Simulation summary

## Zr4Ti4CuAg3 (Cm), +3% biaxial strain in the (010) plane, other dimensions held
DFT (PBEsol) results
density of states within about 0.4 eV of the Fermi energy: 0.912 states/eV per atom
energy relative to the unstrained structure: 24.23 meV per atom
mean biaxial stress (tension positive): 6.847 GPa

## AlIrCo (#216), 120° spin spiral
rVV10 results
density of states within about 0.4 eV of the Fermi energy: 1.072 states/eV per atom
highest spin magnetic moment among all atomic sites: 1.708 Bohr magnetons
E − E(parallel-spin start): 125.0 meV per Co atom